Computed values

La3NiAlS7 (No. 173), (10-10) surface; r2SCAN meta-GGA (remark: on (10−10), C next to La and Ni, H to S); CH4 dissociated-state energy with the fragments next to each other (r2SCAN meta-GGA): 0.86 eV
MgSi2B12 (No. 55); r2SCAN meta-GGA; bulk modulus B: 172 GPa
RbReO4 (Pnma), (110) surface; r²SCAN+rVV10; γ_surf: 0.31 J m⁻²
NaSrTiTaN4 (No. 129); r2SCAN meta-GGA; surface energy weighted by Wulff facet area fractions: 0.86 J m⁻²; fractional area of the dominant set of symmetry-equivalent faces on the Wulff polyhedron: 51 %; degree of flatness of the equilibrium particle shape: 2.34; elongation of the Wulff shape: 1; sphericity (Wulff construction): 0.80; E_form (5 nm NP): -1.179 eV atom⁻¹